pristine molybdenum (110) substrate, Si atom (in F3Si; bonded to 3 F, and to Mo of the surface) of reacted SiF4 (split into F3Si (on Mo) and F (on Mo)), coverage 0.89 per nm²
functional: RPBE ΔSCF on r²SCAN+rVV10 geometries
remark: not checked against measurements; other products may be lower
Si 2p3/2 binding energy shift relative to Si bonded to 4 F in gas-phase SiF4, with the work function of the adsorbate-free surface added: -5.36 eV

gaseous Cu(PF3), name: (trifluorophosphine)copper
functional: binary-encounter-Bethe (BEB) theory on Hartree-Fock orbitals with an ωB97M-V threshold
remark: not checked against measurements; Hartree-Fock's electronic state may differ from DFT's
maximum total electron-impact ionization cross section: 8.25 Å²
incident electron energy at maximum ionization cross section: 108 eV

oxygen vacancy (V_O) in amorphous indium gallium zinc oxide with In:Ga:Zn = 2:1:1, mean over 3 sites with 2 In + 2 Zn around the O site
functional: HSE06
remark: a learned potential made the glass; not checked against measurements; the RPA puts such levels lower in energy; some of its traps are shallow in r2SCAN, and may ionise in a larger cell
Ec − ε(2+/0): -0.42 eV

gas-phase dissociative electron attachment e⁻ + GaH3(SMe2) → GaH2(SMe2) + H⁻
functional: PBE0-D3(BJ)//ωB97X-D3(BJ)
remark: not checked against measurements
thermodynamic threshold (T = 0 K): 2.77 eV

CHCCH adsorbed on Al-terminated RuAl(100)
functional: RPBE//rev-vdW-DF2
remark: the same calculation in rev-vdW-DF2 missed its lab check
formation energy relative to CH4(g) and H2(g): 4.90 eV

As(OH)2(OAs(OH)2) + H2O → 2 As(OH)3 in water, undissociated molecules at 1 mol/L in pure water, no explicit solvent
functional: r²SCAN-D4/SMD//B3LYP-D4
remark: checked against only a few measurements
ΔG at 25 °C: -16.2 kJ/mol

pristine cobalt (0001) substrate, N atom (bonded to H and 2 C, and to Co of the surface) of intact adsorbed pyrrole, coverage 1.19 per nm²
functional: r²SCAN ΔSCF on r²SCAN+rVV10 geometries
remark: its lab check passed, but had no case like this
binding energy of the N 1s photoemission line (zero at the Fermi level, calibrated using one measured line): 400.04 eV

amorphous In-Ga-Zn oxide (In:Ga:Zn = 5:1:3), O atom (bonded to 3 In and 1 Zn at 1.96 to 2.20 Å), defect-free, quenched sample 1
functional: HSE06 on r²SCAN geometries
remark: such values missed their lab check; a learned potential made the glass
nuclear quadrupole coupling constant C_Q of ¹⁷O: 1.34 MHz

α-Al2O3, interstitial copper (Cu_i), charge +3, spin 1, about S6 symmetry, nucleus: O with 4 Al at 1.91 to 2.12 Å and 1 Cu at 1.92 Å, 1.92 Å from the atom with the most spin, mean of 6 alike
functional: r²SCAN on HSE06 geometries
¹⁷O quadrupole coupling constant: -3.39 MHz
net spin within the atom's Voronoi cell: 0.159 electrons

Si-I, interstitial germanium (Ge_i), in its lowest form at each charge
functional: HSE06
ΔEf (q = 0) at a hydrostatic volume change ΔV/V0 = -1.5%: 142 meV
ΔEf (q = 0) at a hydrostatic volume change ΔV/V0 = +1.5%: -140 meV
strain-induced change in formation energy of the defect in charge state 0, most favourable orientation, (001) biaxial strain of -2%: 187 meV
strain-induced change in formation energy of the defect in charge state 0, most favourable orientation, (001) biaxial strain of +2%: -311 meV
E_form(ε = -1%) − E_form(ε = 0), uniaxial σ ∥ [110], q = 0, lowest-energy orientation: 7 meV
E_form(ε = +1%) − E_form(ε = 0), uniaxial σ ∥ [110], q = 0, lowest-energy orientation: -131 meV

pristine copper (111) substrate, Br atom (bonded to 3 Cu of the surface) of adsorbed atomic Br, coverage 1.14 per nm²
functional: PBEsol ΔSCF on r²SCAN+rVV10 geometries
remark: not checked against measurements
BE(Br 3d5/2) + Φ(adsorbate-free surface) − BE(Br 3d5/2, Br bonded to H in HBr gas): -3.63 eV

the gas-phase dissociation HNC → NH + C, parent molecule: hydrogen isocyanide
functional: ωB97M-V//ωB97X-D3(BJ)
remark: not checked against measurements
bond dissociation energy (BDE) at 0 K: 9.13 eV

parallel bilayer of HfSe2 on GaSe midway between AbbA BcA and AbbA CaB stacking, sites lettered from the bottom, anions in capitals, strained to a common lattice
functional: optB86b-vdW
remark: not checked against measurements; sensitive to the choice of valence shells
E − E(AbbA BcA): 20.41 meV per unit cell
vertical distance between the nearest atomic planes of adjacent layers: 3.253 Å

wurtzite GaN in P6_3mc, No. 186, native nitrogen interstitial complexed with a native nitrogen interstitial (N_i–N_i), charge +1, spin 1/2, about C1 symmetry, nucleus: Ga with 4 N at 1.93 to 1.95 Å, 2.85 Å from the atom with the most spin
functional: HSE06
remark: the isotropic part lacks core polarization
isotropic hf interaction constant a of ⁶⁹Ga: 83.5 MHz
Ga-69 dipolar hyperfine constant A_dip (A∥ = A_iso + 2A_dip): 6.63 MHz

am-SiO2 with a surface OH concentration of 4.1 per nm², surface O atom (bonded to Si, and to B of the adsorbate; 0.4 Å below the adsorbate-free surface's top heavy atom) beside the adsorbed product of the step O-H* + BCl3 → O-BCl2* + HCl, coverage 0.69 per nm²
functional: r²SCAN on r²SCAN+rVV10 geometries
remark: one small patch, and a learned potential made the glass; the surface is metastable, as it has a lower form; the product may have lower forms
ground-state QTAIM charge of O: -1.60 e
final-state Bader charge of O, including the core-hole charge: -0.90 e

gas-phase dissociative ionization e⁻ + Ru(MeCp) → Ru⁺ + MeCp + 2 e⁻
functional: ωB97M-V//ωB97X-D3(BJ)
remark: not checked against measurements; unsure, as CCSD(T) disagrees; an atom's spin-orbit lowering may be too small
thermodynamic threshold (T = 0 K): 10.14 eV

β-Ga2O3 in C2/m, No. 12, calcium dopant on a gallium site (CaGa), on the 4i site with 6 O neighbours at a mean 2.00 Å, in the growth that favours it most, with chemical potentials relative to the elements of -5.67 eV for Ca and -3.57 eV for Ga
functional: r²SCAN with HSE06 band edges
remark: not checked against measurements
formation energy in the +1 charge state with the Fermi level at the valence band maximum: 3.08 eV
formation energy in the -1 charge state with the Fermi level at the valence band maximum: 3.86 eV
defect formation energy E^f for a mid-gap Fermi level: 1.76 eV

hydroxylated (-111) surface of monoclinic ZrO2 with 4.5 bridging OH groups per nm², reacted SiH2I2 (split into SiH2 (on O and Zr), I (on Zr) and I (with no bond to the surface)), coverage 0.75 per nm²
functional: r²SCAN on r²SCAN+rVV10 geometries
remark: other products may be lower
adsorbate-induced vacuum level shift relative to the adsorbate-free surface: 1.29 eV

Ir(111) surface with a 1/4 ML (2×2) oxygen overlayer in fcc hollow sites, surface O atom (bonded to Ir, and to C of the adsorbate; 0.7 Å above the adsorbate-free surface's top heavy atom) beside reacted Mo(CO)6 (split into C5MoO5 (on Ir and O) and CO (on Ir)), coverage 0.98 per nm²
functional: r²SCAN on r²SCAN+rVV10 geometries
remark: other products may be lower
ground-state QTAIM charge of O: -1.05 e
final-state Bader charge of O, including the core-hole charge: -0.69 e

the gas-phase reaction BMe2(OMe) → BHMe2 + HCHO
functional: CCSD(T)//PBE0-D3(BJ)
remark: not checked against measurements
ΔH^‡(298 K), single step: 249.0 kJ/mol

clean (0001) surface of ruthenium, MoO2Cl2 adsorbed on a full inhibitor layer of trimethoxy(propyl)silane (bound by Si(nPr)(OMe)3 → SiC6H15O3* + ½ H2; 1.9 per nm²), less one molecule per cell,, 1.57 nm² cell, gas at 10 Pa
functional: transition-state theory on rev-vdW-DF2//r²SCAN+rVV10
remark: not checked against measurements; with estimated vibrations
log10 of the equilibrium fractional coverage by the intact molecule at 400 °C, ignoring reactions: 0.0

amorphous indium gallium zinc oxide with an atomic ratio of In:Ga:Zn = 5:1:6, Zn atom (bonded to 5 O at 1.96 to 2.17 Å), defect-free, quenched sample 3
functional: HSE06 on r²SCAN geometries
remark: such values missed their lab check; a learned potential made the glass; the sign means little, as η is near 1
⁶⁷Zn quadrupole coupling constant (C_Q): -26.4 MHz

Ge-doped rutile TiO2 (1 Ge replacing Ti in 16 formula units), stress-free, space group Fmmm
functional: r²SCAN+rVV10
remark: not checked against measurements
O contribution to the valence band maximum: 0.97
fractional contribution of titanium to the conduction band edge: 0.93

Cl substituting for Co at the coincidence interface of Si-terminated CoSi2(111) with two sheets of graphene, one solute atom per 1.10 nm², matched at 3:7 surface cells, rotated by 10.9°, graphene strained by 0.1% and 0.1%
functional: rev-vdW-DF2
remark: the same calculation in r2SCAN missed its lab check; an idealized interface, with no sites tried inside the graphene
Rice-Wang change in cleavage work per impurity atom (negative when embrittling), impurity left on the CoSi2 side of the cleaved interface: -0.71 eV

interstitial H in non-crystalline In-Zn oxide of metal ratio In:Zn = 1:3, 153-atom sample no. 1, Fermi level at the conduction band minimum, against ½H2
functional: HSE06 (relaxed in HSE06)
remark: a learned potential made the glass; the activation energy is too high, to judge by measurements
formation energy of the most stable site plus percolation barrier for migration, charge +1: 0.05 eV

Ir on Pt's site beside a vacancy of S in free-standing monolayer 1T-PtS2
functional: rev-vdW-DF2
remark: such values missed their lab check
ε(1-/2-) − Ev: 2.70 eV
Ec − ε(1-/2-): -0.94 eV
(-1/-2) charge transition level relative to the vacuum level: -3.86 eV

non-crystalline In-Ga oxide of metal composition In:Ga = 2:1, In atom (bonded to 6 O at 2.09 to 2.46 Å), defect-free, quenched sample 1
functional: LAK on r²SCAN geometries
remark: such values missed their lab check, which had only other elements; a learned potential made the glass
indium-115 quadrupolar coupling C_Q: 275 MHz

acid dissociation [VO(OH)(H2O)4]²⁺ ⇌ [VO2(H2O)4]⁺ + H⁺ in water
functional: PBE0-D3(BJ)/SMD//B3LYP-D4 with 12 explicit outer waters
remark: the same calculation in ωB97M-V/SMD missed its lab check; the method's mean absolute error on like measurements is 2.2 log units
pKa (25 °C): -4.0

gas-phase dissociation SnMe3(dmae) → SnMe2(dmae) + CH3, dmae: 2-dimethylaminoethoxo
functional: B2GP-PLYP-D3(BJ)//ωB97X-D3(BJ)
remark: not checked against measurements
bond dissociation energy (BDE) at 0 K: 2.73 eV

hydrogenated amorphous SiCN with 39 atomic percent hydrogen (simulated as Si36N22C28H54), reaction Si-CH3 + CH3OH → Si-OCH3 + CH4 of one molecule with one Si-CH3 bond, at one 1.87 Å bond picked as typical, with the attacked Si bonded to 1 N and 3 C, and the leaving C to 3 H and 1 Si at angles of 111°, 111° and 112° to the bond
functional: r²SCAN on r²SCAN+rVV10 geometries
remark: the same calculation in r2SCAN+rVV10 missed its lab check on reaction energies; the glass is a bond-switching model
energy of reaction (referenced to the free gas and pristine glass, with the byproduct desorbed to the gas phase, negative when favorable): -1.29 eV

AlNi in Pm-3m, No. 221, germanium dopant on an aluminum site (GeAl)
functional: r2SCAN
relaxation volume V_rel calculated with a supercell of 216 lattice sites: 0.6 Å3
separation between the defect atom and its nearest Ni neighbour: 2.45 Å
Bader charge on the Ge point-defect atom: -0.14 e

atomic H on the Al-terminated γ-TiAl(110) surface, indices of the four-atom cell, 1.5 H atoms/nm², most stable site
functional: BEEF-vdW on rescaled rev-vdW-DF2 geometries
remark: the same calculation in rev-vdW-DF2 missed its lab check on pure metals
E_ads(H) vs. ½ H2(g) (exothermic if < 0): -0.39 eV